Computed values

| Compound | System | Theory | Remark | Result |
|---|---|---|---|---|
| amorphous indium-gallium oxide (1:1 In:Ga) | O atom (bonded to 2 In and 1 Ga at 1.89 to 2.19 Å), undefected host, quenched structure no. 1 | r²SCAN with semicore states | such values missed their lab check; a learned potential made the glass | C_Q(¹⁷O) 5.06 MHz |
| amorphous In-Ga-Zn oxide (In:Ga:Zn = 10:1:1) | O atom (bonded to 3 In at 2.06 to 2.19 Å), defect-free, quenched sample 2 | HSE06 on r²SCAN geometries | such values missed their lab check; a learned potential made the glass | C_Q(¹⁷O) 6.13 MHz |
| amorphous InGaZnO₄ | O atom (bonded to 1 In, 1 Ga and 2 Zn; 3.22 Å from the defect) at an O vacancy (charge +2; the missing O was bonded to 2 Ga and 1 Zn; nearest metals Ga at 2.3 Å, Zn at 2.6 Å, Ga at 3.0 Å, Ga at 3.4 Å and Zn at 3.4 Å) | HSE06 on r²SCAN geometries | such values missed their lab check; a learned potential made the glass | C_Q(¹⁷O) 3.49 MHz |
| amorphous indium-zinc oxide (1:3 In:Zn) | O atom (bonded to 2 In and 2 Zn; 3.80 Å from the defect) at interstitial H (charge -1; as a hydroxyl; nearest metals Zn at 2.3 Å, Zn at 2.5 Å, Zn at 2.6 Å, In at 2.7 Å and Zn at 3.0 Å) | LAK on r²SCAN geometries | such values missed their lab check; a learned potential made the glass; it may ionize in a larger cell; metals trap two of the electrons, and in HSE06 such forms are almost never as stable as charge +1 | C_Q(¹⁷O) 3.07 MHz |
| amorphous InGaZnO_x (In/Ga/Zn molar ratio 1/1/2) | O atom (bonded to 2 Ga and 1 Zn at 1.82 to 2.03 Å), undefected host, quenched structure no. 5 | DFT (r2SCAN) | such values missed their lab check; a learned potential made the glass | C_Q(¹⁷O) 5.32 MHz; quadrupole asymmetry parameter η 0.24 |
| amorphous InGaZnO_x (In/Ga/Zn molar ratio 4/2/3) | O atom (bonded to 1 In, 2 Ga and 1 Zn; 2.91 Å from the defect) at interstitial H (charge +1; as a hydroxyl; nearest metals Ga at 2.4 Å, Zn at 2.5 Å, In at 2.5 Å, Zn at 2.7 Å and In at 2.7 Å) | LAK on r²SCAN geometries | such values missed their lab check; a learned potential made the glass; the sign means little, as η is near 1 | C_Q(¹⁷O) 2.21 MHz |
| amorphous indium-zinc oxide (1:2 In:Zn) | O atom (bonded to 1 In and 3 Zn; to 2 In and 2 Zn without the defect; 1.89 Å from the defect) at an O vacancy holding one H (charge -1; as H on metal; the missing O was bonded to 2 In and 2 Zn; nearest metals Zn at 1.9 Å, Zn at 2.0 Å, In at 2.2 Å, In at 2.4 Å and Zn at 3.3 Å) | HSE06 on r²SCAN geometries | such values missed their lab check; a learned potential made the glass; it may ionize in a larger cell; metals trap two of the electrons, and in HSE06 such forms are almost never as stable as charge +1; the sign means little, as η is near 1 | C_Q(¹⁷O) 3.55 MHz |
| amorphous In₂O₃ | O atom (bonded to 4 In; 3.23 Å from the defect) at an O vacancy (charge 0; the missing O was bonded to 3 In; nearest metals In at 1.5 Å, In at 2.0 Å, In at 2.3 Å, In at 3.4 Å and In at 3.6 Å) | HSE06 on r²SCAN geometries | such values missed their lab check; a learned potential made the glass; it may ionize in a larger cell | C_Q(¹⁷O) -3.33 MHz |
| amorphous InGaZnO_x (In/Ga/Zn molar ratio 5/1/3) | O atom (of a hydroxyl; neighbours Zn at 2.03 Å (which has 3 O), In at 2.18 Å (5 O), In at 2.36 Å (6 O); H at 1.002 Å; 1.0 Å from the defect) at interstitial H (charge -1; as a hydroxyl; nearest metals Zn at 2.4 Å, In at 2.6 Å, Zn at 2.6 Å, In at 2.7 Å and Zn at 2.9 Å) | LAK on r²SCAN geometries | such values missed their lab check; a learned potential made the glass; it may ionize in a larger cell; metals trap two of the electrons, and in HSE06 such forms are almost never as stable as charge +1; includes a lasting rearrangement of the glass | C_Q(¹⁷O) -4.36 MHz; quadrupole asymmetry parameter η 0.44 |
| amorphous InGaZnO_x (In/Ga/Zn molar ratio 2/1/1) | O atom (bonded to 3 In and 1 Zn at 2.04 to 2.11 Å), undefected host, quenched structure no. 7 | HSE06 on r²SCAN geometries | such values missed their lab check; a learned potential made the glass | C_Q(¹⁷O) -3.26 MHz |
| amorphous InGaZnO_x (In/Ga/Zn molar ratio 5/1/6) | O atom (bonded to 3 In and 1 Zn; 2.53 Å from the defect) at an O vacancy (charge 0; the missing O was bonded to 1 In, 1 Ga and 1 Zn; nearest metals Zn at 1.5 Å, Ga at 1.7 Å, In at 2.7 Å, Zn at 3.2 Å and Zn at 3.4 Å) | HSE06 on r²SCAN geometries | such values missed their lab check; a learned potential made the glass; it may ionize in a larger cell | C_Q(¹⁷O) 1.70 MHz |
| amorphous InGaZnO_x (In/Ga/Zn molar ratio 3/2/1) | O atom (bonded to 1 In, 1 Ga and 1 Zn at 1.84 to 2.00 Å), undefected host, quenched structure no. 1 | r²SCAN with semicore states | such values missed their lab check; a learned potential made the glass | C_Q(¹⁷O) 5.44 MHz |
| amorphous indium-gallium oxide (3:1 In:Ga) | O atom (bonded to 3 In and 1 Ga at 1.86 to 2.33 Å), undefected host, quenched structure no. 1 | LAK on r²SCAN geometries | such values missed their lab check; a learned potential made the glass | C_Q(¹⁷O) -3.01 MHz |
| amorphous In-Ga-Zn oxide (In:Ga:Zn = 2:2:1) | O atom (bonded to 2 In and 1 Ga at 1.81 to 2.13 Å) (the lower in coupling of 2 such), defect-free, quenched sample 3 | DFT (r2SCAN) | such values missed their lab check; a learned potential made the glass | C_Q(¹⁷O) 4.69 MHz; quadrupole asymmetry parameter η 0.78 |
| amorphous InGaZnO_x (In/Ga/Zn molar ratio 2/3/1) | O atom (bonded to 1 In, 1 Ga and 1 Zn at 1.80 to 2.15 Å), undefected host, quenched structure no. 1 | LAK on r²SCAN geometries | such values missed their lab check; a learned potential made the glass | C_Q(¹⁷O) 3.48 MHz |
| amorphous InGaZnO_x (In/Ga/Zn molar ratio 2/1/3) | O atom (bonded to 1 In, 1 Ga and 2 Zn; 2.79 Å from the defect) at an O vacancy holding two H (charge 0; as two H on metals; the missing O was bonded to 1 In, 1 Ga and 2 Zn; nearest metals Ga at 1.9 Å, Zn at 2.1 Å, Zn at 2.1 Å, In at 2.4 Å and Zn at 3.3 Å) | HSE06 on r²SCAN geometries | such values missed their lab check; a learned potential made the glass | C_Q(¹⁷O) -4.43 MHz |